Within r2SCAN+rVV10, H2O adsorbed on a full inhibitor layer of C6H6 (bound by C6H6 → C6H5* + ½ H2; 2.7 per nm²) on W (110), bare (lateral cell area: 1.48 nm²) (remark: includes a rearrangement of the surface) is found to have a closest approach of the molecule's O to any surface W atom of 2.34 Å, an adsorption-induced elongation of the molecule's longest-stretched O-H bond of 5 % and an adsorbate net charge from Bader analysis of -0.06 e.
Iodoethane adsorbed on pristine TiN(100) (lateral cell area: 1.16 nm²) was studied in optB88-vdW//r2SCAN+rVV10 (remark: not checked against measurements), where its molecular ΔE_ads (negative for binding) equals -0.70 eV.
The reaction O-H* + Mo(NtBu)2(NMe2)2 → O-Mo(NtBu)(NHtBu)(NMe2)2* (Mo(NtBu)2(NMe2)2 = bis(tert-butylimido)bis(dimethylamido)molybdenum) on OH-terminated amorphous HfO₂ (6.7 OH nm⁻²) (lateral cell area: 2.39 nm²) was studied in r2SCAN+rVV10 (remark: one patch of a glass that a learned potential made), where its transition-state Bader charge of the reacting H atom equals 0.56 e, its transition-state Bader charge of the reacting Mo atom equals 2.35 e and its transition-state Bader charge of the reacting N atom equals -1.16 e.
The reaction O-[C10H23Si]* + Ru(EtCp)2 → O-Ru(EtCp)* + [C10H23Si]EtCp (Ru(EtCp)2 = bis(ethylcyclopentadienyl)ruthenium) at a full inhibitor layer of (dimethylamino)dimethyl(octyl)silane (bound by SiMe2(nOct)(NMe2) + H* → SiC10H23* + C2H7N; 2.8 per nm²) on OH-terminated amorphous SiO₂ (4.1 OH nm⁻²) (10 Pa gas pressure, 1.45 nm² cell) was studied in transition-state theory on ωB97M-V//r2SCAN+rVV10 (remark: not checked against measurements; a structure isn't fully relaxed; from a constrained structure, not a true saddle; one patch of a glass that a learned potential made; the slab has a lower form; with estimated vibrations), where its Arrhenius activation energy of the reaction from the adsorbed state at 250 °C equals 5.61 eV, its log k (base 10, k in s⁻¹) for the surface reaction from the adsorbed state at 250 °C equals -43.0 and its log10 of the reactive sticking coefficient at 250 °C equals -50.2.
The reaction HfCl4 → HfCl3* + Cl* at a full inhibitor layer of benzoic acid (bound by PhCOOH → C7H5O2* + ½ H2; 5.4 per nm²) on Cu (111), bare (10 Pa gas pressure, 1.48 nm² cell) was studied in transition-state theory on rev-vdW-DF2//r2SCAN+rVV10 (remark: not checked against measurements; an inhibitor lifts off the surface, over an unknown barrier; from a constrained structure, not a true saddle; includes a rearrangement of the surface; the inhibitors move aside, over an unknown barrier; the top may be a constrained point on the way into the layer; with estimated vibrations), where its log10 of the net turnover frequency in s⁻¹ at 150 °C, neglecting competing reactions equals -19.2, its log10 of the net turnover frequency in s⁻¹ at 250 °C, neglecting competing reactions equals -15.3 and its log10 of the net turnover frequency in s⁻¹ at 350 °C, neglecting competing reactions equals -12.7.
Within r2SCAN+rVV10, tetrakis(dimethylamido)hafnium adsorbed on a full inhibitor layer of (dimethylamino)trimethylsilane (bound by SiMe3(NMe2) → SiC5H14N* + ½ H2; 2.2 per nm²), less one molecule per cell, on bare Ru(10-10) (0.92 nm² cell) (remark: crowded by its periodic images; its electronic state is in doubt; r2SCAN+rVV10's magnetism here may be an artefact) is found to have a closest approach of the molecule's H to any surface Ru atom of 2.05 Å, a z-position of the precursor Hf relative to the top heavy atom of the undisturbed layer of 0.2 Å and an adsorbate net charge from Bader analysis of 0.01 e.
Within r2SCAN+rVV10, the reaction [C6H5N]H* + MoO2(acac)2 → [C6H5N]MoO2(acac)* + Hacac (MoO2(acac)2 = bis(acetylacetonato)dioxomolybdenum) at a full inhibitor layer of aniline (bound by aniline + OH* → C6H6N* + H2O; 4.5 per nm²), less one molecule per cell, on OH-terminated amorphous Al₂O₃ (7.2 OH nm⁻²) (lateral cell area: 1.11 nm²) (remark: not checked against measurements; one patch of a glass that a learned potential made; the slab has a lower form) is found to have an apparent barrier (transition state vs. separated reactants) of 0.73 eV, a reaction energy from the separated reactants to the adsorbed products of -0.52 eV and a reaction energy from the separated reactants to the separated products of 0.01 eV.